Simulation summary

| formula | space group | method | result |
|---|---|---|---|
| Ag₁₃In₅ | No. 6 | r2SCAN meta-GGA | first-neighbor distance r(Ag–Ag) 2.76 Å; Ag–In nearest-neighbor distance 2.81 Å |
| Sc₂HfCo₃ | No. 164 | r2SCAN meta-GGA | Hf–Co nearest-neighbor distance 2.68 Å; Sc–Co nearest-neighbor distance 2.69 Å |
| In₃PaBr₇ | No. 8 | r²SCAN+rVV10 | Pa–Br nearest-neighbor distance 2.78 Å; In–Br nearest-neighbor distance 3.01 Å |
| C8H10Cl3PTi | P-1 | r²SCAN+rVV10 | C–H nearest-neighbor distance 1.08 Å; first-neighbor distance r(C–C) 1.40 Å; C–P nearest-neighbor distance 1.77 Å; Ti–Cl nearest-neighbor distance 2.23 Å |
| ScMg₃ | No. 194 | r2SCAN meta-GGA | first-neighbor distance r(Mg–Mg) 3.15 Å; Sc–Mg nearest-neighbor distance 3.15 Å |
| Ca₃PdCu₈ | No. 160 | r2SCAN meta-GGA | first-neighbor distance r(Cu–Cu) 2.51 Å; Pd–Cu nearest-neighbor distance 2.82 Å; Ca–Cu nearest-neighbor distance 2.83 Å |
| NiRh₂Te₂ | No. 72 | r2SCAN meta-GGA | Ni–Te nearest-neighbor distance 2.51 Å; Rh–Te nearest-neighbor distance 2.57 Å |
| LuNi4P2 | P42/mnm | r2SCAN meta-GGA | Ni–P nearest-neighbor distance 2.27 Å; Lu–P nearest-neighbor distance 2.76 Å |